Computed values

Task: estimate the r²SCAN result for Li2Mo3Ir15 [Cmmm].
Answer: total magnetic moment per atom 0.00 μB/atom

Task: estimate the HSE result for Cs4MoRe2O12 [I-42d].
Answer: calculated E_g^dir 5.00 eV

Task: estimate the HSE result for SnPtCe [F-43m].
Answer: calculated E_g^dir 0.72 eV

Task: estimate the HSE result for CsBi5Te8 [C2/m].
Answer: calculated E_g^dir 1.44 eV

Q: What does r2SCAN+D4 give for PtI2 [C2/m]?
A: The volume per atom is 34.8 Å3/atom.

Q: What does r2SCAN+rVV10 give for Zn3ONBr [P3m1]?
A: The theoretical density is 5.38 g/cm^3, the E_hull (compound itself excluded from the hull) is 310 meV/atom, the cohesive energy is 2.96 eV/atom and the Fermi-level density of states is 0.16 per eV per atom.

Task: estimate the r²SCAN result for CaGeO3 perovskite [Pnma].
Answer: ΔH_f -2.47 eV/atom
Experimentally, CaGeO3 (triclinic, P-1) has a formation enthalpy of -1285.3 kJ/mol (298 K).

Q: What does r2SCAN+rVV10 give for NiSeI [Pmmn]?
A: The total magnetic moment per atom is 0.00 μB/atom.